Calculated properties

A calcium–vacancy defect pair (Ca_Ga–V_Ga) in hexagonal gallium mononitride (spin-polarized, total moment 1 μB at charge state -1 and 2 μB at charge state -2, not the lowest-energy structure but a metastable one at charge state -2) was studied in r²SCAN (remark: one charge is never the lowest (negative U); the pair isn't bound at some charges; one charge would lose its carrier to a band; from an extrapolated curve; such barriers missed their lab check, and real ones can be far lower), where its activation barrier for capture of an electron at charge -1, Marcus model equals 0.28 eV, its hole capture barrier E_b (classical, CCD, initial charge state q = -2) equals 1.17 eV and its Marcus-theory energy barrier to hole capture, initial charge -2 equals 0.63 eV. Within rev-vdW-DF2, the reaction C2H4* → CH2CH* + H* on Al-terminated Ni2Al3(10-11) (remark: not checked against measurements) is found to have a reaction energy E_rxn, non-interacting separate adsorbates of 0.39 eV. Within RPBE//rev-vdW-DF2, the reaction Pt(CO)* → Pt* + CO* on Si-terminated PtSi(011) (axes b < a < c) precovered with 5.1 Cl per nm² (in-plane cell area 1.58 nm²) (remark: this method puts whole depositions too far uphill; the surface itself rearranges) is found to have a reaction energy E_rxn, non-interacting separate adsorbates of 1.60 eV. An N atom (bonded to 2 C and Si, and to Al of the surface; one of 2 alike) of intact adsorbed SiH2(NMe2)2 on pristine (0001) facet of α-phase Al2O3 (areal coverage of 0.73 per square nanometer) was studied in r²SCAN ΔSCF on r²SCAN+rVV10 geometries (remark: not checked against measurements; partly dissociated, with a bond stretched by over 18%; a bond of the surface opens), where its core-level N 1s binding-energy shift (relative to N bonded to 2 C and Si in gaseous SiH2(NMe2)2) equals -0.25 eV, its initial-state part of the N 1s shift (relative to N bonded to 2 C and Si in gaseous SiH2(NMe2)2) equals 0.71 eV and its final-state (screening) part of the N 1s shift (relative to N bonded to 2 C and Si in gaseous SiH2(NMe2)2) equals -0.96 eV. The recoil ejection of MoCl2 from the surface of monolayer of MoS2 with S replaced by Cl at 2.9 per nm² (outward kick normal to the surface on all of MoCl2 including shared ligands, 4 Mo-S and 4 Cl-Mo bonds to the surface, Mo 1.90 Å below the highest atom, A = 1.40 nm², T = 0 K) was studied in r²SCAN molecular dynamics (remark: not checked against measurements), where its outward E_kin of MoCl2 after escape (estimate for 13.12 eV recoil) equals 0.59 eV and its outward E_kin of MoCl2 after escape (estimate for 14.07 eV recoil) equals 1.69 eV. Bromine at the antimony position in gallium(III) antimonide-I was studied in HSE (remark: an unsure finite-size correction), where its full width at half maximum of the emission band at room temperature for hole capture at charge +1 equals 0.21 eV. a 3-atom Sn cluster on monolayer 1T-PtSe2 (lowest form found, unreacted with the surface) was studied in GGA-PBEsol (remark: the same calculation in r2SCAN+rVV10 missed its lab check; the program warned about an electronic state), where its E_b = (E_slab + n E_atom − E_cluster/slab)/n equals 2.67 eV. Within PBEsol on rescaled r²SCAN geometries, the Mn-N pair (Mn on Ru's site and interstitial N) in Ru (space group P63/mmc) (96-site supercell, 1.90 Å apart, sharing 2 host neighbours, N beside 5 Ru) (remark: not checked against measurements; the functionals find different magnetic states) is found to have a pair binding energy (positive when binding is favorable) of 0.588 eV. Within a mean-field microkinetic model on optB88-vdW//rev-vdW-DF2 (worse than guessing on published processes), thermal atomic layer deposition of CoSi2 from Co2(CO)8 followed by SiH2Cl2 on the mixed Co/Si-terminated CoSi2(110) surface (doses: 10 Pa for 2 s then 100 Pa for 10 s, with 5 s purges) (remark: this model missed its lab check; growth from the precursor alone may be false; the model has no sink for the precursor's carbon, so any that stays limits growth; some by-products' volatility is assumed; saturation is unsure, as dense layers rebuild the surface; self-limited growth, with solid C favoured; the amount may depend on the film's assumed reach) is found to have a net areal density of Co atoms added per cycle at 100 °C of 14 atoms/nm² and a net areal density of Si atoms added per cycle at 100 °C of 27 atoms/nm². An yttrium–yttrium defect pair (Y_Hf–Y_Hf) in ferroelectric orthorhombic hafnium(IV) oxide (charge -1, spin 1/2, about C1 symmetry, nucleus: O with 3 Hf at 2.05 to 2.28 Å, 2.37 Å from the atom with the most spin) was studied in HSE (remark: this charge is never the stable one; the electron may be partly the host's own), where its l = 1 component of the spin population in the atom's PAW sphere equals 0.220 electrons. NH3* + O* → NH2* + OH* over Si/Ti-terminated C54-TiSi2(131), axes labelled so that a < b < c was studied in harmonic transition-state theory on optB88-vdW//rev-vdW-DF2 (remark: the same calculation in rev-vdW-DF2 missed its lab check on barriers), where its log10 k_fwd (s⁻¹ per site, unit coverages) at 200 °C equals -0.6, its log10 k_fwd (s⁻¹ per site, unit coverages) at 300 °C equals 1.6, its log10 k_fwd (s⁻¹ per site, unit coverages) at 400 °C equals 3.0 and its base-10 logarithm of the per-site reverse rate constant in s⁻¹ at 300 °C and unit coverages equals 7.7. Within B3LYP-D4/C-PCM, the second transition state for Sc–O bond cleavage in Sc(OH)2(H2O)-OSc(OH)2(H2O) (Sc2O3 cluster model) by HF in aqueous solution (3 further explicit waters, etchant at 1 mol/L, a path on which the metal first binds the new group; at this point: Sc-O breaks) is found to have a Sc-O bond distance (bond to the leaving group) of 3.101 Å and an imaginary frequency (absolute value) of 81 cm⁻¹.